Simulation summary

* H_i point defect near the interface of a-Al2O3 on a-InGaZn4O7, host a-InGaZn4O7, depth from interface 2: 6.9 Å, bonded neighbors: 1 O at q = +1, 1 In and 1 Zn at q = -1: TASK (remark: one site in one model; shallow levels aren't counted; includes a wider rearrangement of the stack) stable charge state at the a-InGaZn4O7 VBM 1 e, most stable charge state when EF lies at the CBM of a-InGaZn4O7 -1 e
* near-interfacial V_O defect with one H atom added, a-HfO2 on a-InGaZn4O7, in the amorphous InGaZn4O7, 0.9 Å away from interface 2: hybrid DFT (HSE06) (remark: one site in one model; shallow levels aren't counted; the passivant doesn't stay bonded at the defect; a nearby site is lower; a lower state of another sort isn't counted; includes a wider rearrangement of the stack; its depth differs with its charge) stable charge state at the a-InGaZn4O7 VBM 3 e, most stable charge state when EF lies at the CBM of a-InGaZn4O7 2 e